First-principles data

first transition state in the aqueous oxidation of the Si-Si bond of Si(OH)3-Si(SiH3)2GeH3 (a cluster model of SiGe) by HO2⁻, 3 further explicit waters, etchant at 1 mol/L, multistep oxidation; at this point: Si-O forms by B3LYP-D4/C-PCM -> Si-Si bond distance (bond to the leaving group) 2.330 Å, absolute value of the imaginary frequency 124 cm-1, silicon–oxygen separation along the forming bond 2.364 Å, attack angle relative to the bond to the leaving group 75 degrees
the second transition state in the aqueous cleavage of the Si-Si bond of SiH(OH)-Si on an edge of a ten-atom cage cut from silicon and capped with H, as on a (100) face (a cluster model of silicon) by water (helped by NH3), 3 further explicit waters, etchant at 1 mol/L, direct path with no adduct; at this point: H transfer by B3LYP-D4/C-PCM -> Si-Si bond distance (bond to the leaving group) 4.162 Å, absolute value of the imaginary frequency 1532 cm-1
fourth transition state in the aqueous cleavage of the Si-Si bond of SiH2(NH2)-SiH3 (a cluster model of silicon-rich nitride) by HF2⁻, 3 further explicit waters, etchant at 1 mol/L, associative path; at this point: H transfer by B3LYP-D4/C-PCM -> Si-Si bond distance (bond to the leaving group) 4.138 Å, absolute value of the imaginary frequency 1338 cm-1
second intermediate (Int2) in aqueous F⁻ cleavage of the Si-Si bond in the Si(SiH₃)(OH)₂-SiH₃ silicon cluster model, 4 further explicit waters, etchant at 1 mol/L, associative path; at this point: with the bond broken and a new group on the center by B3LYP-D4/C-PCM -> Si-Si bond distance (bond to the leaving group) 4.190 Å, silicon–fluorine distance in the new bond 1.630 Å, ∠(new ligand–central atom–leaving group) 115 degrees
second transition state in the aqueous oxidation of the Si-Si bond of SiF2-Si on an edge of a ten-atom cage cut from silicon and capped with H, as on a (100) face (a cluster model of silicon) by H2O2 with F⁻, 3 further explicit waters, etchant at 1 mol/L, its parts already together, multistep oxidation; at this point: 2 Si-O bonds form, Si-Si breaks, O-O breaks and 3 H transfers by B3LYP-D4/C-PCM -> Si-Si bond distance (bond to the leaving group) 2.533 Å, absolute value of the imaginary frequency 527 cm-1, silicon–oxygen separation along the forming bond 1.882 Å, attack angle relative to the bond to the leaving group 72 degrees
transition state in the aqueous oxidation of the Si-Si bond of SiH(OSiH3)2-SiH3 (a cluster model of silicon's native oxide) by H2O2 with HF, 3 further explicit waters, etchant at 1 mol/L, its parts already together, one-step oxidation; at this point: 2 Si-O bonds form, Si-Si breaks, O-O breaks and 4 H transfers by B3LYP-D4/C-PCM -> Si-Si bond distance (bond to the leaving group) 2.437 Å, absolute value of the imaginary frequency 478 cm-1, silicon–oxygen separation along the forming bond 1.773 Å, attack angle relative to the bond to the leaving group 75 degrees
TS-1 of Si-Si bond breaking by the HF₂⁻ anion in the silicon model cluster SiH(SiH₃)₂-SiH₃ in aqueous solution, 4 further explicit waters, etchant at 1 mol/L, associative path; at this point: Si-F forms and 2 H transfers by B3LYP-D4/C-PCM -> Si-Si bond distance (bond to the leaving group) 2.340 Å, absolute value of the imaginary frequency 124 cm-1, silicon–fluorine separation along the forming bond 2.077 Å, attack angle relative to the bond to the leaving group 88 degrees
WOF₄ + Si₂H₆ → W(SiH₃O)(SiH₃)F₄ (addition, gas phase) by ωB97X-D3(BJ) -> distance between the formerly bonded Si atoms in the product 3.84 Å, MBO of the cleaved Si–Si bond in the product 0.00, d(W–Si) of the new bond in the product 2.57 Å, Mayer bond order between the newly bonded W and Si atoms in the product 0.97, d(Si–O) of the new bond in the product 1.68 Å, Mayer bond order between the newly bonded Si and O atoms in the product 0.91